Simulation summary

r2SCAN+rVV10 predicts that orthorhombic TlBa$_2$GdTe$_4$ (thallium barium gadolinium telluride) in Fmm2, #42 has a maximum local magnetic moment of 7.05 Bohr magnetons, a volume magnetization μ$_{0M}$ of 0.00 T and a min(E$_{non}$-FM) − E$_{FM}$ of -5 meV per magnetic atom.
r²SCAN predicts that tetragonal Mn$_2$FeGe (manganese iron germanide) in P4/mmm, #123 has a μ₀M (noncollinearity allowed) of 1.06 T and a stabilisation of the most favourable collinear or non-collinear magnetic structure with respect to FM of 68 meV per magnetic atom.
DD-r2SCANH with spin-orbit coupling gives rhombohedral SrNiF$_6$ (strontium nickel fluoride) in R$\bar{3}$m, #166 a calculated VBM–CBM gap of 6.0 eV.
r2SCAN+U+rVV10 predicts that K2MoBr4 in P4/mmm has a net magnetic moment μ of 0.0 Bohr magnetons per atom.
HSE06 predicts that triclinic K$_2$Cu$_2$GeS$_4$ in P1, #1 has a calculated min. direct gap of 1.97 eV, a calculated density of 3.35 g/cc and an E$_{hull}$ (compound itself excluded from the hull) of 38 meV/atom.
r2SCAN+rVV10 predicts that rhombohedral ZnInGaS$_4$ (zinc indium gallium sulfide) in R3m, #160 has a calculated density of 4.22 g/cc, an E$_{hull}$ (compound itself excluded from the hull) of 84 meV/atom and a cohesion energy of 3.59 eV atom⁻¹.
r²SCAN predicts that rhombohedral La-Mn-Ga-Sn compound LaMn$_6$GaSn$_5$ in R3m, #160 has a net magnetic moment μ of 0.0 Bohr magnetons per atom.
r2SCAN+U gives monoclinic Na$_3$FeOCl$_4$ in P2$_1$/m, #11 a calculated VBM–CBM gap of 2.1 eV.
r2SCAN+rVV10 gives Cs3Lu5Sb6 in F222 a net magnetic moment μ of 0.0 Bohr magnetons per atom.
r²SCAN gives BiAlO4 in I41md a formation energy of -1.8 eV atom⁻¹.
r²SCAN gives EuSO4 in P21/c a calculated density of 5.18 g/cc, an E$_{hull}$ (compound itself excluded from the hull) of -79 meV/atom and a cohesion energy of 5.11 eV atom⁻¹. In the lab, EuSO4 (BaSO4 type, Pnma) shows a density of 5.38 g/cm³ (X-ray diffraction).
r²SCAN predicts that Li4PdCdGe2 in P-4m2 has a volume of 15 Å³/atom.
r2SCAN+rVV10 predicts that tetragonal Rb$_2$MgCl$_2$F$_2$ in I4/mmm, #139 has a net magnetic moment μ of 0.0 Bohr magnetons per atom.
r2SCAN+rVV10 gives orthorhombic CsCoMnS$_3$ (cesium cobalt manganese sulfide) in C222$_1$, #20 a net magnetic moment μ of 0.0 Bohr magnetons per atom.
r2SCAN+U predicts that Co2Nb4O13 in P-1 has a formation energy of -2.5 eV atom⁻¹.
r2SCAN+rVV10 predicts that rhombohedral CsK$_4$CuSb$_2$ (cesium potassium copper antimonide) in R$\bar{3}$m, #166 (without spin polarization) has a calculated VBM–CBM gap of 1.4 eV.
r²SCAN predicts that Li2TiWO6 in R3 has a calculated density of 5.68 g/cc, an E$_{hull}$ (compound itself excluded from the hull) of 11 meV/atom and a cohesion energy of 5.97 eV atom⁻¹.
r²SCAN gives hexagonal Eu-Pd-Bi compound EuPdBi in P6$_3$mc, #186 a volume of 26 Å³/atom.
PBE predicts that Ti2Mo2AlC3 in P63/mmc has a volume of 12 Å³/atom.
r²SCAN predicts that cubic antiperovskite Ba$_3$BiN has a formation energy of -1.0 eV atom⁻¹.
r2SCAN+rVV10 gives Ba3Mn9Sb2As6 in I-4m2 a volume of 23 Å³/atom.
r²SCAN gives orthorhombic LiYZrO$_4$ (lithium yttrium zirconium oxide) in Pca2$_1$, #29 a calculated density of 4.76 g/cc and a cohesion energy of 6.67 eV atom⁻¹.
PBEsol predicts that tetragonal Pb$_3$Tc$_4$O$_{12}$ (lead technetium oxide) in P4/mmm, #123 has a calculated density of 8.44 g/cc and a density of states at the Fermi level of 0.24 per eV per atom.
r2SCAN+rVV10 predicts that orthorhombic BaGdTh$_2$As$_4$ (barium gadolinium thorium arsenide) in Imma, #74 has a maximum local magnetic moment of 7.08 Bohr magnetons, a volume magnetization μ$_{0M}$ of 0.00 T, a magnitude of the spin polarization at the Fermi level of 0.0 % and a min(E$_{non}$-FM) − E$_{FM}$ of -5 meV per magnetic atom.
r2SCAN+U predicts that triclinic ZnFeTi$_2$O$_6$ (zinc iron titanium oxide) in P1, #1 has a volume of 10 Å³/atom.
r²SCAN predicts that orthorhombic CuF$_4$ (copper fluoride) in Fdd2, #43 has a net magnetic moment μ of 0.0 Bohr magnetons per atom.
r²SCAN gives monoclinic CsUVO$_6$ (cesium uranium vanadium oxide) in P2$_1$/c, #14 a formation energy of -2.9 eV atom⁻¹.
r2SCAN+U+V (U and V by linear response) predicts that LiAgCrF6 in C2/c (element: Cr) has a largest atomic magnetic moment from r²SCAN+U+V of 2.36 Bohr magnetons.
r²SCAN gives hexagonal Y-Co-In compound Y$_2$Co$_3$In in P6$_3$/mmc, #194 a volume of 18 Å³/atom.
r2SCAN+rVV10 predicts that CdAlCl4 in P-1 has a formation energy of -1.6 eV atom⁻¹.
PBE gives Cs2PbSe2 in C2/m a formation energy of -0.9 eV atom⁻¹.
r2SCAN+rVV10 predicts that monoclinic VOF$_2$ in Cc, #9 has a calculated density of 3.67 g/cc, an E$_{hull}$ (compound itself excluded from the hull) of 23 meV/atom and a cohesion energy of 5.40 eV atom⁻¹. In experiments on VOF2 (phase not stated), the density is 3.396 g/cm³ (293 K, pycnometry).